| Crystal | Space group | Functional | Result |
|---|---|---|---|
| KNpF8 | P4/nmm | r²SCAN + SOC | VB spin splitting 0.00 meV; linear spin-splitting coefficient for holes 0.00 eV Å; SOC-induced conduction-band spin splitting 0.00 meV; conduction-band spin-splitting coefficient α 0.00 eV Å |
| YAuSb | P3m1 | r²SCAN+rVV10 | unscreened plasma frequency 4.20 eV; Fermi-surface rms average of v_F 6.08 ×10⁵ m/s; bulk resistivity × electron mean free path 18.1 ×10⁻¹⁶ Ω m²; lowest Drude plasma frequency 4.03 eV; maximum plasma frequency 4.53 eV; ρλ product along the best axis 14.2 ×10⁻¹⁶ Ω m² |
| C20H15FN2O2 | P-1, no. 2 | r²SCAN+rVV10 | E(VB) − E(VB−1) 0.01 eV |
| La8AgIn2 | Immm, no. 71 | r²SCAN | avg. Bader vol. (La) 30.5 Å³; avg. Bader vol. (Ag) 35.9 Å³; avg. Bader vol. (In) 38.1 Å³ |
| BaCaFeF7 | P2/c, no. 13 | r²SCAN+U shifted to the HSE06 gap | direct optical absorption onset E_onset at 1 μm⁻¹ 5.42 eV; calculated absorption onset relative to the band gap 0.15 eV; direct optical absorption onset E_onset at 10 μm⁻¹ 6.24 eV; direct-transition absorption coefficient α(589 nm) 0.00 per μm; η_max of an ideal 0.5 μm thick solar cell (direct transitions only) 0.0 % |
| MgCr3O(PO4)3 | P21/m | r²SCAN+U | average electron effective mass 3.70 mₑ |
| SrZn4Sn3 | P4/mmm, no. 123 | r²SCAN | imaginary part of the interband dielectric function at 3 eV 21; imaginary part of the interband dielectric function at 5 eV 4.2 |
| Co2Ni | Cmcm, no. 63 | r²SCAN | shear elastic modulus 104 GPa; E-modulus 271 GPa; Poisson's ratio σ 0.30; ρ 9.23 g/cm3; bulk modulus B 227 GPa; elastic anisotropy index Aᵁ 0.20 |
| YAgSn2Se4 | P2/m, no. 10 | r²SCAN+rVV10 | avg. Bader vol. (Ag) 20.2 Å³; avg. Bader vol. (Y) 15.6 Å³; avg. Bader vol. (Sn) 23.1 Å³; avg. Bader vol. (Se) 30.4 Å³ |
| Zr4TiN5 | I4/m | r²SCAN | avg. Bader vol. (Zr) 11.2 Å³; avg. Bader vol. (Ti) 8.9 Å³; avg. Bader vol. (N) 12.5 Å³ |
| brownmillerite-type Ca2MnAlO5 | - | HSE06 | calculated minimum direct band gap 0.41 eV |
| lithium tartrate | C2221, no. 20 | r²SCAN + SOC | VB spin splitting 2 meV; SOC-induced conduction-band spin splitting 0.00 meV |
| YScSn | P4/nmm, no. 129 | r²SCAN | Re ε_r at 633 nm wavelength 3.3; dielectric loss factor ε″ at 633 nm wavelength 20 |
| YRhIr2B | P4/mmm, no. 123 | r²SCAN | 400–700 nm absorption cross section per volume of a sphere in water in the small-particle limit 10 μm²/μm³; 700–1350 nm absorption cross section per volume of a sphere in water in the small-particle limit 4.5 μm²/μm³ |
| K3La2ScS6 | C2/m, no. 12 | HSE06 | calculated E_gap 3.26 eV |
| CuSe6F2 | P-1, no. 2 | r²SCAN+rVV10 | ΔH_f -0.51 eV atom⁻¹ |
| C10H10N2NaO4ReS2 | P-1, no. 2 | r²SCAN+rVV10 | E(VB) − E(VB−1) 0.00 eV |
| RbLiSiF6 | P312, no. 149 | r²SCAN | ΔH_f -3.38 eV atom⁻¹ |
| CaAl3(BO3)4 | R32, no. 155 | r²SCAN | shear elastic modulus 84.7 GPa; E-modulus 220 GPa; Poisson's ratio σ 0.30; ρ 3.25 g/cm3; bulk modulus B 174 GPa; elastic anisotropy index Aᵁ 0.75 |
| Sc5GeBi2 | Pnma, no. 62 | r²SCAN | abs(C_Q) for Bi 112 MHz; highest-frequency Bi NQR line 17.3 MHz |
| TlS2O6F2 | P-3, no. 147 | r²SCAN+rVV10 | VB1–VB2 splitting in the spin channel of the VBM 1.38 eV |
| CsMn2V2O7Cl | Pma2, no. 28 | r²SCAN+U | total magnetic moment per atom 0.00 μB per atom |
| Zr4CoGe3 | Pm, no. 6 | r²SCAN | C46 7.8 GPa |
| Y5AlBi2 | Pnma | r²SCAN+rVV10 | avg. Bader vol. (Y) 20.6 Å³; avg. Bader vol. (Al) 39.3 Å³; avg. Bader vol. (Bi) 43.6 Å³ |
| C10H5F4MnO2 | P-1, no. 2 | r²SCAN+rVV10 | energy above the hull (EAH) 502 meV per atom; cohesive energy per atom 5.10 eV atom⁻¹; ρ 2.05 g/cm3 |
| ScSnF7 | P21/c, no. 14 | HSE06 | calculated E_gap 7.68 eV |
| LaSF | P4/nmm | r²SCAN | bulk elastic modulus 99 GPa |
| C26H30N12O8 | P-1, no. 2 | r²SCAN+rVV10 | average electron effective mass 3.30 mₑ |
| Na2Ag2PuTe4 | C2/m | r²SCAN+rVV10 | unscreened plasma frequency 1.68 eV; Fermi-surface rms average of v_F 3.20 ×10⁵ m/s; bulk resistivity × electron mean free path 61.3 ×10⁻¹⁶ Ω m²; lowest Drude plasma frequency 0.22 eV; maximum plasma frequency 2.85 eV; ρλ product along the best axis 21.7 ×10⁻¹⁶ Ω m² |
| BaRh4Sb12 | Im-3, no. 204 | r²SCAN+rVV10 | electron occupation of the 5p subshell per barium atom 6.0; normalized first moment of the occupied Ba 5p projected density of states about E_F -14.74 eV; electron occupation of the 4d subshell per rhodium atom 8.4; normalized first moment of the occupied Rh 4d projected density of states about E_F -3.50 eV; electron occupation of the 5s subshell per antimony atom 1.7; normalized first moment of the occupied Sb 5s projected density of states about E_F -10.11 eV |
| ZrNi5Al2 | I4/mmm, no. 139 | r²SCAN | intensity reflection coefficient at 450 nm 55 %; intensity reflection coefficient at 550 nm 61 %; intensity reflection coefficient at 633 nm 60 %; intensity reflection coefficient at 650 nm 59 % |
| Zr3C2S | P63/mmc, no. 194 | r²SCAN | unscreened free-electron (Drude) plasma energy 3.15 eV; minimum unscreened plasma energy over polarizations 2.44 eV; lowest plasmon excitation energy 20.50 eV; localised surface plasmon Q factor (−ε_1/ε_2) for 633 nm light 0.02; absorptance averaged over the solar spectrum in the opaque limit 49 %; luminous transmittance T_lum for a 10 nm thin film 36 % |